{"compound": "amorphous InGaZnO4 generated with a cooling rate of 270 K/ps", "system": "Zn atom (bonded to 4 O at 1.90 to 2.17 Å), defect-free, quenched sample 7", "method": "DFT-r2SCAN", "remark": "such values missed their lab check; a learned potential made the glass", "QCC C_Q for Zn-67 [MHz]": 31.0, "quadrupolar asymmetry parameter ηQ": 0.73}
{"compound": "stepped Cu(100) with a single Cu adatom and a close-packed step having Mn at every second edge position", "method": "RPBE", "remark": "the added element's arrangement is assumed", "adsorption energy difference between the foot of the step and the terrace (step minus terrace, negative if the step is favored) [eV]": -0.369}